Q: What does r²SCAN give for neutral Ir_Mg in MgFeIr2 intermetallic (Fm-3m) (32-atom cell)?
A: The average outward breathing displacement of the defect's nearest neighbours is -0.001 Å and the greatest distance moved by any host atom is 0.017 Å.

Task: estimate the r²SCAN result for ScMo2Al4 intermetallic (I4/mmm).
Answer: incompressibility 145 GPa

Task: estimate the r²SCAN+D3(BJ)-ATM result for V3PO7 (R3m) (remark: doubtful).
Answer: electron effective mass m* 2.52 m0

Q: What does TM give for Au_Pt (next to 4 Ge, 3 Pd and 3 Pt) in palladium platinum nickel germanide PdPt2NiGe2 (P3m1) (1 in 12)?
A: The DOS within ~0.4 eV of E_F is 0.347 states/eV per atom.

Q: What does PET-MAD-S 1.6 (machine-learned potential) give for Sn3Ge2Si7 (Cm)?
A: The polycrystalline shear modulus in the Voigt-Reuss-Hill approximation is 39.83 GPa, the E_Hill is 100.1 GPa, the ν (Hill average) is 0.257 and the theoretical Vickers hardness (H_v, empirical model) is 6.014 GPa.

Task: estimate the PBEsol result for a (001)-oriented dicobalt germanide surface (P4/nmm) (5.8 Å film).
Answer: net magnetization 0.7 μB/atom

Task: estimate the PET-OMat-S (machine-learned potential) result for SrCo2GeP (I4mm).
Answer: elastic stiffness coefficient c44 47.43 GPa, ν (Hill average) 0.273, longitudinal acoustic velocity (polycrystalline average) 4.568 km s⁻¹, v_t (polycrystal) 2.551 km s⁻¹ and θ_D from elastic constants 326.5 K

Task: estimate the HSE06 result for neutral V_Cr in niobium tungsten chromium nitride NbWCrN3 (Cm) (24-atom cell).
Answer: DOS within ~0.4 eV of E_F 0.046 states/eV per atom, spin polarization near E_F 37.17 %, total spin magnetic moment of the cell 2.041 μ_B and highest spin moment of any atom 2.949 μ_B

Task: estimate the optB88-vdW result for Y3Cu2In3 intermetallic (P31m).
Answer: DOS within ~0.4 eV of E_F 0.673 states/eV per atom

Task: estimate the r²SCAN result for Zn3Sb2O6 (P21/c).
Answer: ⟨ε_∞⟩ 3.692 and polarization-averaged long-wavelength refractive index 1.922

Q: What does r²SCAN give for a (110)-oriented Heusler YAg2In surface (4.9 Å film)?
A: The workfunction is 3.7 eV.

Q: What does r²SCAN give for C15 YbIr2?
A: The DOS within ~0.4 eV of E_F is 0.805 states/eV per atom.

Q: What does TM give for a (100) slab of yttrium tungsten nitride YWN3 (Ama2) (5.6 Å film)?
A: The E_vac − E_CBM is 2.5 eV.

Task: estimate the optB86b-vdW result for Ag3Al2GaS6 (P31m).
Answer: average volume per atom 18 A^3/atom

Q: What does HISS give for VTaO4 (P2/c) (remark: doubtful)?
A: The computed largest E_g near the Fermi energy is 3.944 eV.

Q: What does HSE06+D3(BJ) give for Pt_Sn in 1T-tin disulfide (1 in 9)?
A: The computed largest E_g near the Fermi energy is 2.437 eV and the computed HOMO-LUMO energy gap ΔE_HL is 2.437 eV.
In the lab, undoped SnS2 (P-3m1) shows a band gap of 2.31 eV.

Q: What does r²SCAN give for neutral Nb_Al (site 3 of 3) in NbCo6Al5 intermetallic (Cmmm) (36-atom cell)?
A: The DOS within ~0.4 eV of E_F is 0.385 states/eV per atom, the spin polarization near E_F is 52.82 %, the total spin magnetic moment of the cell is 8.998 μ_B and the highest spin moment of any atom is 0.758 μ_B.

Task: estimate the r²SCAN result for Cd_Ga (site 1 of 2) in scandium indium gallium nitride ScInGaN3 (C2/m) (1 in 4).
Answer: a-axis length 16.52 Å, unit-cell parameter b 3.219 Å, lattice parameter c 5.476 Å, ⟨d_NN⟩ (dopant site, 6-fold coordination) 2.322 Å and relative variation of the volume per atom 3.022 %

Task: estimate the r²SCAN result for Ca4AgAu2Bi intermetallic (R-3m).
Answer: crystal density 6.803 g/cm3, mean nearest-neighbour (NN) spacing 3.090 Å, a-axis length 5.104 Å, lattice parameter c 28.27 Å, mean separation ⟨d⟩ between silver and its 8 closest neighbors 3.220 Å and mean separation ⟨d⟩ between gold and its 8 closest neighbors 3.181 Å

Task: estimate the HISS result for the (110) surface of RhZnSn (F-43m) (4.3 Å film).
Answer: workfunction 4.6 eV

Task: estimate the HSE06 result for a (11-20) slab of magnesium cadmium zinc telluride MgCdZn2Te4 (P3m1) (8.8 Å film).
Answer: E_vac − E_CBM 3.2 eV

Q: What does rev-vdW-DF2 give for the cadmium mercury oxide Cd2HgO3 (Cc)?
A: The average volume per atom is 14 A^3/atom.

Task: estimate the r²SCAN result for Ag_Pt in Cu3Au-type VPt3 (1 in 24).
Answer: DOS within ~0.4 eV of E_F 0.829 states/eV per atom, spin polarization near E_F 63.67 %, total spin magnetic moment of the cell 11.15 μ_B and highest spin moment of any atom 1.811 μ_B

Task: estimate the DD-RSH-CAM result for Mo_Si in zinc metasilicate (Ibam) (1 in 8) (remark: doubtful).
Answer: computed largest E_g near the Fermi energy 5.562 eV